ReRh3Be16Al4 [P-43m] by phonons alone in r2SCAN, at 300 K → electron λ_mfp (300 K, r2SCAN) 8.0 nm